DFT results

hydroxylated monoclinic HfO2(-111), with 2.3 terminal OH and 2.3 bridging OH per nm², reaction Hf(NMe2)4 → Hf(NMe2)3* + NMe2* (Hf(NMe2)4 = tetrakis(dimethylamido)hafnium) at a full inhibitor layer of (dimethylamino)trimethylsilane (bound by SiMe3(NMe2) + H* → SiC3H9* + C2H7N; 3.1 per nm²), 1.31 nm² cell, gas at 10 Pa / transition-state theory on r2SCAN+rVV10 (remark: not checked against measurements; from a constrained structure, not a true saddle; with estimated vibrations) / log10 of the surface reaction rate constant relative to the adsorbed state, k in s⁻¹, T = 250 °C: -37.0
a-SiO2 in the dried state (surface concentration of free OH: 1.4/nm²) with Si sites that are strained and exposed, reaction O-H* + Hf(MeCp)2Me(OMe) → O-Hf(MeCp)2(OMe)* + CH4 (Hf(MeCp)2Me(OMe) = methoxo(methyl)bis(methylcyclopentadienyl)hafnium), supercell area 1.45 nm², p_gas = 10 Pa / transition-state theory on ωB97M-V//r2SCAN+rVV10 (remark: r2SCAN+rVV10 missed its lab check on sticking probabilities; one patch of a glass that a learned potential made; the slab has a lower form; with estimated vibrations) / log10 of the surface reaction rate constant relative to the adsorbed state, k in s⁻¹, T = 250 °C: -5.8